First-principles data

formula & space group & system & functional & result \\
\hline
Ga₇P₆Sb & R3m & - & HSE06 hybrid DFT & calculated min. direct gap 0.598 eV; m_h* (harmonic average over directions) 0.222 mₑ \\
ordered Mg₀.₅Cd₀.₅S & I-42d & - & HSE12s & calculated min. direct gap 3.321 eV \\
MgCaO₂ & Pmmn & - & r2SCANh & calculated min. direct gap 5.901 eV \\
CuCd₂GaSe₄ & I-4 & biaxial ε_∥ = -1.2%, (110) plane & GLLB-SC & calculated min. direct gap 1.002 eV \\